Simulation summary

Q: What does ωB97X-D3(BJ) give for the gas-phase ligand exchange RhF6 + AlCl3 → RhClF5 + AlCl2F?
A: The d(Rh–Cl) of the new bond in the first product is 2.37 angstrom, the MBO of the newly formed Rh–Cl bond in product 1 is 0.64, the Hirshfeld charge q(Rh) in the first product is 0.86 e, the d(Al–F) of the new bond in the second product is 1.64 angstrom, the Mayer bond index for the Al-F bond formed in the second product is 1.15 and the Hirshfeld charge on Al in the second product is 0.64 e.

Q: What does HSE06 give for interstitial H near the interface of a-SiO2 on a-InGaZnO4 (interface model 2) (distance to interface 1 = 1.5 Å, in a-SiO2, CN(O) = 1 at q = +1, CN(O) = 1 at q = -1) (remark: one site in one model; the H stays a proton, with its electrons on the stack's own atoms)?
A: The integrated spin density in charge state 0 is 1 Bohr magnetons, the nearest-neighbour distance of the H atom (H–O), q = 0 is 0.966 angstrom, the partial charge of the hydrogen atom from intrinsic atomic orbitals, charge state 0 is 0.43 e and the Hirshfeld spin on the main spin-bearing atom, In, q = 0 is 0.47 Bohr magnetons.

Task: estimate the rev-vdW-DF2//r²SCAN+rVV10 result for bare Cu(111) following fluorine adsorption, 1.5 × 10¹⁴ cm⁻² F added (0.66 nm² surface cell) (remark: r2SCAN+rVV10 missed its lab check on level shifts).
Answer: E_vac − E_F 5.28 eV and work-function difference, modified minus unmodified surface 0.22 eV

Task: estimate the RPBE at r²SCAN's lattice result for Ca on Ga's site next to P on N's site in wurtzite GaN (P63mc) (charge +1, C1 symmetry).
Answer: length of the defect's P-N bond 1.836 angstrom

Q: What does PBE0-D3(BJ) give for gaseous [AgI]2?
A: The molecular dipole moment is 0.03 D, the energy of the highest-lying occupied molecular orbital is -7.08 eV, the theoretical E_gap (HOMO-LUMO) is 4.85 eV, the zero-point vibrational energy is 4.0 kJ mol⁻¹, the standard absolute molar entropy, 298 K is 385 J/(mol K) and the harmonic frequency of the mode with the highest IR intensity is 167 cm-1.

Task: estimate the HSE06 result for a molybdenum interstitial defect in ordered Ga0.125Al0.875N (Cm, #8) (atomically ordered alloy) (remark: a lower state may be missing; this method missed its lab check on levels).
Answer: ZPL energy for hole capture by the +1 charge state 2.66 eV, E_rel (h⁺ capture at q = +1) 0.64 eV, average phonon energy ⟨ħω⟩ for hole trapping at a defect of charge +1 86 meV, HR factor S, lower limit (h⁺ capture, charge state +1) 7.4, ΔE_b (classical, nonradiative hole capture, q = +1) 1.60 eV and PL peak position for radiative hole capture by the +1 charge state 2.02 eV

Task: estimate the optB88-vdW//rev-vdW-DF2 result for the reaction SiBr3CH3* → SiBr2CH3* + Br* on Si-terminated C54-TiSi2(111) (remark: not checked against measurements).
Answer: reaction energy at infinite separation of the adsorbed species -0.65 eV

Q: What does r2SCAN give for an In atom (bonded to 6 O; 3.60 Å from the defect) at an O vacancy holding two H (charge 0; as two H on metals; the missing O was bonded to 3 In and 1 Zn; nearest metals In at 2.1 Å, In at 2.1 Å, In at 2.1 Å, In at 3.3 Å and In at 3.8 Å) in amorphous 4:1:1 indium-gallium-zinc oxide (remark: not checked against measurements; a learned potential made the glass; includes a lasting rearrangement of the glass; with the core hole its sign may differ)?
A: The initial-state In 1s binding energy relative to the average for indium in the defect-free film is -0.08 eV and the In 1s BE shift (initial state only, same atom, defective minus pristine) is 0.03 eV.

Task: estimate the r2SCAN result for a hafnium vacancy in monoclinic HfO2 (spin state with total moment 1 μB for defect charge -1 and 0 μB for defect charge -2, metastable form of the defect at charge -1) (remark: one charge is never the lowest (negative U); the host also self-traps holes; from an extrapolated curve; such barriers missed their lab check, and real ones can be far lower).
Answer: ΔE_b for hole capture, q = -2 (classical, from potential energy curves along the configuration coordinate) 0.00 eV and Marcus barrier for valence-band hole capture by the -2 charge state 0.00 eV

Task: estimate the LAK on r²SCAN geometries result for an H atom (neighbours Zn at 1.69 Å (which has 4 O); nearest O at 2.30 and 2.34 Å) with the most spin in its sphere at interstitial H (charge 0; as H on metal; nearest metals Zn at 1.7 Å, Zn at 2.6 Å, Ga at 2.9 Å, Ga at 3.2 Å and Zn at 3.3 Å) in amorphous 1:2:1 indium-gallium-zinc oxide (remark: a learned potential made the glass; the structure isn't a minimum in HSE06; this form is never the stable one in HSE06).
Answer: one-third of the trace of the ¹H hyperfine tensor 940 MHz, principal hyperfine parameter A_ii of ¹H (smallest in magnitude) 935 MHz, ¹H HFCC (intermediate-magnitude principal component) 941 MHz and A_max(¹H) (hyperfine principal value of largest magnitude) 944 MHz

Task: estimate the r²SCAN+rVV10 result for Al-doped Cu(111)/bilayer graphene coincidence interface (substituting on the most open Cu site, one solute atom per 0.66 nm², matched at 12:13 surface cells, rotated by 16.1°, graphene strained by -1.5% and -1.5%) (remark: not checked against measurements; an idealized interface, with no sites tried inside the graphene).
Answer: segregation energy ΔE_seg from a bulk Cu substitutional site (negative if bound) -0.08 eV

Q: What does r²SCAN+rVV10 on rescaled rev-vdW-DF2 geometries give for substitutional B at a site 4.7 Å below the Al(111) surface (structural relaxation displaces boron from the site) (remark: the same calculation in rev-vdW-DF2 missed its lab check on pure metals)?
A: The substitution energy E_sub with BH3 gas minus 3/2 H2 as the B reservoir and solid Al as the Al reservoir is 1.04 eV.

Q: What does r²SCAN+rVV10 give for Ta on Zr's site in free-standing monolayer 1T-ZrSe2 (remark: such values missed their lab check)?
A: The (1-/2-) level relative to the valence band maximum is 1.18 eV, the (1-/2-) level's depth below the conduction band minimum is -0.34 eV and the ε(-1/-2) − E_vac is -4.81 eV.

Q: What does RPBE on rescaled r²SCAN geometries give for H bound to the C vacancy in C1 Ta1 (Fm-3m, #225) (remark: not checked against measurements)?
A: The log10 of the vacancy-to-host-atom ratio at which half of the hydrogen is trapped at 100 °C is -28.7, the log10 of the vacancy-to-host-atom ratio at which half of the hydrogen is trapped at 400 °C is -16.0 and the log10 of the vacancy-to-host-atom ratio at which half of the hydrogen is trapped at 800 °C is -10.1.

Q: What does r²SCAN+rVV10 give for the short-circuited Ru(0001)/Pca2_1-Hf0.5Zr0.5O2(111)/Ru(0001) heterostructure (6 cation planes thick, ordered alloy, hcp Ru strained to fit the film, abrupt single-domain model, polarization counted from cubic fluorite, polarized from bottom to top, with one added O atom just under cation plane 2 from the bottom (by its place in the cubic fluorite), one per 45 Å², neutral cell) (remark: not checked against measurements; the defect is spread over several sites)?
A: The formation energy of the added O (relative to O2 at 0 K, uncorrected) is -1.88 eV, the number of electrons donated by the defect to the bottom electrode's own atoms (Bader analysis) is -0.69, the Bader electron transfer from the defect to the top electrode atoms is -0.08 and the Bader charge of the added O is -1.28 e.

Task: estimate the HSE06-D3(BJ)//r²SCAN+rVV10 with a CCSD(T) cluster correction result for the etch step (*O)2SiF2 + COF2(g) → (*O)SiF3 + *OCOF (COF2 breaking the Si-O back bond) on (0001)-oriented α-quartz (SiO2) with 9.7 × 10¹⁴ geminal surface hydroxyls per cm² (1.44 nm² surface cell) (remark: not checked against measurements).
Answer: ΔE_ads prior to reaction (< 0 when bound) -0.37 eV and reaction energy from separated reactants to product 0.76 eV

Q: What does DD-r²SCAN give for As on Si's site in β-Si3N4 (P63/m) (in its lowest form at each charge) (remark: not checked against measurements)?
A: The ΔV_rel (q = -1, E_F = E_V) is 4.9 Å³, the Ω_rel for q = -1 with E_F at the conduction-band minimum is 2.7 Å³, the strain derivative of the defect formation energy, dE_f/dε, for biaxial tension in the (001) plane, q = -1, E_F at the VBM is -240 meV/%, the dE_f/dε for uniaxial stress ∥ [100] (ε > 0 in tension, q = -1, E_F = E_VBM, min. over orientations) is -156 meV/% and the max ∂E_form/∂ε for [100] uniaxial stress, tension positive, maximum taken over orientations, charge state q = -1, ε_F = VBM is 19 meV/%.

Q: What does PBEsol (partly with r²SCAN force constants) + T-matrix and Boltzmann transport give for an indium dopant on a carbon site in 4H-SiC (4H phase, 1×10²⁰ defects/cm³ on C h sites, +2 charge state, spin moment 3 μ_B each, excluding scattering by free carriers, isotropic average) (remark: the same calculation in r2SCAN missed its lab check on dopants that give free carriers; leaves out scattering by the defect's spin or reorientation; from a small supercell, whose images affect the defect strongly)?
A: The lattice thermal conductivity at 300 K with defect scattering from the mass difference only is 151 W/m-K.

Task: estimate the RPBE ΔSCF on r²SCAN+rVV10 geometries result for a surface Si atom (bonded to 4 Ni and Si, and to Si of the adsorbate; 0.1 Å above the adsorbate-free surface's top heavy atom) beside reacted trisilylamine (split into H7NSi3 (on Ni and Si), H (on Si) and H (on Ni)) on NiSi(010) (clean surface, Pnma indexing, b = shortest axis) (coverage = 0.89/nm2) (remark: its lab check passed, but had no case like this; the thin slab distorts; the surface is metastable, as it has a lower form; other products may be lower).
Answer: Si 2p3/2 BE (vs. E_F, one-point calibration to experiment) 99.21 eV and Si 2p3/2 BE shift from the substrate signal -0.47 eV

Task: estimate the ωB97M-V//ωB97X-D3(BJ) result for the AlCl(OCH2CF3) + Cl⁺ dissociation channel of isolated AlCl2(OCH2CF3)⁺ (remark: not checked against measurements).
Answer: fragmentation energy at 0 K 7.67 eV

Q: What does DD-RSH-CAM give for a sodium dopant on a zirconium site in m-ZrO2?
A: The (1+/0) level relative to the valence band maximum is 1.51 eV, the (1+/0) level's depth below the conduction band minimum is 4.78 eV, the (0/3-) level relative to the valence band maximum is 2.31 eV and the (0/3-) level's depth below the conduction band minimum is 3.98 eV.

Task: estimate the LAK on r²SCAN geometries result for an O atom (bonded to 2 In and 1 Ga at 1.81 to 2.12 Å) in amorphous InGaZnO4 (a-InGaZnO4) (defect-free, melt-quenched sample 3) (remark: such values missed their lab check; a learned potential made the glass).
Answer: ¹⁷O NMR quadrupolar coupling parameter C_Q 4.98 MHz

Q: What does HSE06 (relaxed in HSE06) + transition-state theory with r²SCAN prefactors give for an O vacancy in amorphous In-Ga-Zn oxide (In:Ga:Zn = 4:2:3) (168-atom sample no. 3) (remark: a learned potential made the glass; not checked against measurements; corrected for the glass's own relaxation)?
A: The log10 of the defect diffusion coefficient in cm²/s at 100 °C, with the Fermi level at the CBM and trapping at charge 0 is -22.8, the log10 of the defect diffusion coefficient in cm²/s at 200 °C, with the Fermi level at the CBM and trapping at charge 0 is -18.0, the log10 of the defect diffusion coefficient in cm²/s at 300 °C, with the Fermi level at the CBM and trapping at charge 0 is -14.8 and the log10 of the defect diffusion coefficient in cm²/s at 400 °C, with the Fermi level at the CBM and trapping at charge 0 is -12.6.

Q: What does B3LYP-D4/C-PCM give for the second transition state in the aqueous cleavage of the Si-O bond of Si(OH)2-O in the ring Si(OH)2O(SiH2O)3 (a cluster model of SiO2) by acid hydrolysis with H3O⁺ (3 further explicit waters, etchant at 1 mol/L, associative path; at this point: H transfer)?
A: The Si-O bond distance (bond to the leaving group) is 1.842 angstrom and the magnitude of the imaginary wavenumber is 360 cm-1.

Q: What does r²SCAN on HSE06 geometries give for B on Si's site next to In on Si's site in diamond cubic Si (Fd-3m) (charge -1, spin 1/2, about C3v symmetry, nucleus: Si with 4 Si at 2.36 Å, 5.69 Å from the atom with the most spin, mean of 3 alike)?
A: The Voronoi atomic spin population ρ is 0.013 electrons.

Q: What does PBEsol give for polar orthorhombic (Pca21) HfO2 with Sb on 18.8% of the cation sites and compensating vacancies on 4.69% of the O sites (σ = 0, one Hf26Sb6O61 SQS supercell, coherent polarization reversal with polar/spacer layer exchange) (remark: not checked against measurements; another path to the same state is lower)?
A: The ΔE_sw (switching barrier) is 50.8 meV per formula unit.

Q: What does transition-state theory on rev-vdW-DF2//r²SCAN+rVV10 give for the reaction SiH2Cl2(g) → SiHCl2* + H* (dissociative adsorption) at the two atoms of one dimer (bare Si and bare Si) on clean Si(001)-2×1, with one Ga atom just under the site (2.36 nm² cell) (remark: r2SCAN+rVV10 missed its lab check on barriers)?
A: The log10 of the reaction rate per free site in s⁻¹ from the gas at 1 Torr and 400 °C is 1.5, the log10 of the reaction rate per free site in s⁻¹ from the gas at 1 Torr and 600 °C is 1.5, the log10 of the reaction rate per free site in s⁻¹ from the gas at 1 Torr and 800 °C is 1.5, the log10 of the reaction rate per free site in s⁻¹ from the gas at 1 Torr and 1000 °C is 1.6, the log10 of the rate coefficient in s⁻¹ for crossing the barrier out of the adsorbed state at 400 °C is 10.7 and the log10 of the rate coefficient in s⁻¹ for crossing the barrier out of the adsorbed state at 600 °C is 11.0.

Q: What does LAK give for B4 Rh5 (P63/mmc, #194) (r2SCAN-optimized geometry)?
A: The ρλ along the a axis at constant λ is 16.4 ×10⁻¹⁶ Ω m², the c-axis ρ₀λ figure of merit in the constant-mean-free-path approximation is 14.6 ×10⁻¹⁶ Ω m² and the ρλ (constant λ, from direction-averaged σ) is 15.8 ×10⁻¹⁶ Ω m².

Task: estimate the rev-vdW-DF2 result for AlCl3F* on γ-TiAl(110) with Al termination.
Answer: d_min(Al–Ti), adsorbate Al to surface Ti 2.81 angstrom, d_min(Al_ads-Al_surf) 2.84 angstrom, d_min(Cl–Al), adsorbate Cl to surface Al 2.30 angstrom, d_min(F–Al), adsorbate F to surface Al 1.85 angstrom, maximum Al-Cl bond length within the adsorbate 2.52 angstrom and length of the Al–F bond in the adsorbed state 1.90 angstrom

Q: What does PBEsol give for the vacancy–boron complex (V_Ga–B_Ga) in zinc blende GaAs (F-43m, #216) (in the lowest-energy configuration along its migration path) (remark: the same calculation in r2SCAN missed its lab check)?
A: The min eig(P_ij), elastic dipole tensor, q = -3, E_F − E_VBM = 0 (positive for expansion) is -17.8 eV, the intermediate principal double-force moment of the defect (elastic dipole, positive = expansive), charge -3, Fermi level at the top of the valence band is -17.3 eV and the maximum principal elastic dipole, charge -3, E_F − E_VBM = 0 (positive for expansion) is -14.7 eV.

Task: estimate the scalar-relativistic PBE0 result for the V–Kr pair (neutral atoms, isolated) (state: lowest found, energy reference: free atoms) (remark: not checked against measurements).
Answer: potential energy of interaction with the atoms 2 Å apart 2.386 eV, potential energy of interaction with the atoms 2.2 Å apart 1.012 eV, potential energy of interaction with the atoms 2.4 Å apart 0.425 eV, potential energy of interaction with the atoms 2.6 Å apart 0.183 eV, potential energy of interaction with the atoms 2.8 Å apart 0.084 eV and potential energy of interaction with the atoms 3 Å apart 0.042 eV

Task: estimate the PBEsol (partly with r²SCAN force constants) + T-matrix and Boltzmann transport result for an aluminum dopant on a zinc site in wurtzite ZnO (P63mc, #186) (charge state +1, free-carrier scattering neglected, defect concentration 1 × 10²⁰ cm⁻³, directionally averaged) (remark: the same calculation in r2SCAN missed its lab check on dopants that give free carriers).
Answer: lattice thermal conductivity at 300 K with defect scattering from the mass difference only 42.9 W/m-K